{"compound": "tetragonal Li2Sc2Au2InAl", "space_group": "P-4m2, tetragonal", "method": "r²SCAN", "convex hull distance ΔE_hull [meV/atom]": 0.0, "E_coh [eV per atom]": 3.70, "mass density [g/cm^3]": 7.72, "formation energy per atom including spin-orbit coupling [eV per atom]": -0.723}
{"compound": "monoclinic LaMnInS3", "space_group": "P21/m, monoclinic", "method": "r2SCAN+rVV10", "formation energy [eV per atom]": -1.5}
{"compound": "cubic MgAlF6", "space_group": "Fm-3m, cubic", "method": "r²SCAN", "plasma frequency [eV]": 1.57, "rms electron group velocity at EF [×10⁵ m/s]": 1.43, "ρ0 × λ [×10⁻¹⁶ Ω m²]": 29.3, "current spin polarisation P [%]": -100}
{"compound": "Mg2Cr2O7", "space_group": "P-1", "method": "r2SCAN+U shifted to the HSE06 gap", "index of refraction at 589 nm along a principal axis tilted 44° from a": 2.12, "index of refraction at 589 nm for light polarized 44° from the c-axis": 2.27, "refractive index n at 41° from [010] (λ = 589 nm)": 2.52}